Compound & Symmetry & System & Method & Remark & Surface energy [J/m²] \\
\hline
intermetallic Y2Cu2Ag (221) surface & P4/mbm, tetragonal & - & r2SCAN+rVV10 & - & 1.38 \\
zinc tin arsenide ZnSn2As3 & Cc, monoclinic & (13-1) surface & r²SCAN & - & 0.26 \\
TmNiGe3 & Cmmm & (100) surface, no spin & r²SCAN & - & 1.15 \\
Li2B & P-3m1 & (0001) surface & r²SCAN & - & 0.33 \\
zirconium nitride Zr2N & P42/mnm, tetragonal & (221) surface & PBEsol & - & 2.33 \\
SbAsSe3 (103) surface & Pnma, orthorhombic & - & r2SCAN+rVV10 & - & 0.28 \\
vanadium cobalt silicide V6CoSi & Pm-3, cubic & (321) surface, non-spin-polarized & r²SCAN & - & 2.93 \\
intermetallic Ir4Al13 (11-2) surface & C2/m, monoclinic & - & r²SCAN & - & 1.42 \\
La7RhTi8Sb8O48 (11-20) surface & P312, trigonal & - & r²SCAN & perhaps lowered by a distortion & 1.71 \\
RbSr(CO3)F (11-20) surface & P-6m2, hexagonal & - & r²SCAN & - & 0.51 \\
Mn2FeSi & F-43m & (331) surface & r²SCAN & - & 2.21 \\
Mn3Pd5Sn2 & R-3m & (01-18) surface & r²SCAN & - & 1.32 \\
intermetallic HfPdCu (112) surface & I4mm, tetragonal & - & r²SCAN & - & 1.96 \\
TiSCl & Pmmn & (013) surface & r2SCAN+rVV10 & - & 0.27 \\
intermetallic Co3CuAl4 (001) surface & P4/mmm, tetragonal & - & r²SCAN & - & 1.76 \\
strontium gallium tantalum oxide Sr2GaTaO6 & I4/m, tetragonal & (121) surface & r²SCAN & may be polar & 1.89 \\
Mg2MnPd6 & P42/mnm & (301) surface & r²SCAN & - & 1.37 \\
RuIn32As7P24 (10-1) surface & P1, triclinic & - & r2SCAN+rVV10 & - & 0.78 \\
cesium scandium oxide CsScO2 & Fd-3m, cubic & (111) surface & r²SCAN & perhaps lowered by a distortion & 0.72 \\
Y7BiV8O32 & I-4 & (102) surface & r²SCAN & - & 0.99 \\
yttrium tungsten nitride YWN2 & P-1, triclinic & (20-1) surface & r²SCAN & perhaps lowered by a distortion & 1.16 \\
CaIn2Se4 & Fddd & (110) surface & r2SCAN+rVV10 & perhaps lowered by a distortion & 0.49 \\
stannite-type Cu2MgSnSe4 (001) surface & - & - & r2SCAN+rVV10 & may be polar & 1.06 \\
SmNb2N4 & Cmcm & (130) surface & r²SCAN & - & 1.16 \\